r²SCAN run on SiC in F-43m, Ta on Si's site at the C core of the Lomer edge dislocation, Burgers vector 1/2⟨110⟩, line along ⟨110⟩, glide plane (001), core structure: 5/7 ring, one defect per 12.3 Å of line (remark: the crystal between the cell's cores is strongly sheared) finished: d_NN(Ta) at the dislocation core, q = +1 = 2.04 angstrom, Loewdin partial charge of the tantalum atom at the dislocation core, for overall defect charge +1 = 1.33 e, distance of the lowest-energy site from the dislocation core centre, charge state +1 = 3.0 angstrom, excess Voronoi volume of its most stable site in the clean dislocation core, for charge state +1 = 19.8 %
r²SCAN run on interstitial Ta solute atom in hydrogenated amorphous silicon carbonitride SiCN:H (39% H), charge +2, mean over cells' lowest sites (remark: this method missed its lab check; the glass is a bond-switching model) finished: nearest-neighbor distance of Ta = 1.85 angstrom
GGA-PBEsol run on Mo in Im3̄m, Ta replacing Mo at a ⟨100⟩ dislocation of edge character, Burgers vector ⟨100⟩, line along ⟨011⟩, glide plane (011), one defect per 8.9 Å of line finished: distance between Ta and its closest neighboring atom in the bulk = 2.73 angstrom, Lowdin charge of Ta, bulk = 0.03 e